Simulation summary

Q: What does HSE06 ΔSCF on r2SCAN+rVV10 geometries give for a surface In atom (bonded to 5 O, and to Cl of the adsorbate; 1.2 Å below the adsorbate-free surface's top heavy atom) beside intact adsorbed TaCl5 on a-InGaZnO4 functionalized with OH at 6.9 groups/nm² (coverage 0.86 per nm²) (remark: its lab check passed, but had no case like this; one small patch, and a learned potential made the glass; the surface is metastable, as it has a lower form; at best metastable, as a reacted form is lower; a bond of the surface opens)?
A: The core-level In 3d5/2 binding-energy shift (relative to the substrate's own line) is 0.47 eV.